[r²SCAN] Sc3Co2In3 in Immm: Curie Weiss temperature = 344 K
[r²SCAN+U] NaNiRhCl6 in P-31c: Curie Weiss temperature = 0.37 K
[r²SCAN+U] Rb2NaMnO4 in P21/m: Curie Weiss temperature = 1.5 K
[r²SCAN+U+rVV10] Rb2MnBrCl5 in I4mm: Curie Weiss temperature = -26 K
[r²SCAN+U] LiTl2MoF6 in Fm-3m: Curie Weiss temperature = -0.69 K
[r²SCAN+U] Rb2LiVCl6 in C2/m: Curie Weiss temperature = 1.4 K
[r²SCAN] ScAl in Pbcm: Curie Weiss temperature = 45 K
[r²SCAN+U] CaCuGe2O6 in C2/c: Curie Weiss temperature = 1.8 K